formula & case & method & Wiberg bond index of the W–O bond to the leaving group & IAO charge on the central W atom [e] & IAO-derived partial atomic charge on the O being displaced [e] & WBI of the forming W–F bond \\
\hline
first TS on the W–O cleavage pathway for F⁻ attack on the WO₃ model cluster WO₂(OH)-OWO₂OH in aqueous solution & 3 further explicit waters, etchant at 1 mol/L, a path on which the metal first binds the new group; at this point: W-F forms & ωB97M-V/SMD//B3LYP-D4 & 0.96 & 2.11 & -0.82 & 0.05 \\